Computed values

According to the RPA on formation and cohesion (on r2SCAN's orbitals), B-tantala has a formation energy by the RPA of -3.00 eV per atom and a cohesive energy by the RPA of 7.06 eV per atom. Experimentally, Ta2O5 (phase not stated) has a formation enthalpy of -488.8 kcal/mol, or -3.028 eV/atom (298 K, combustion calorimetry) and a cohesive energy of 7.16 eV per atom (atomization enthalpy at 298 K, from measured heats, thermochemical cycle).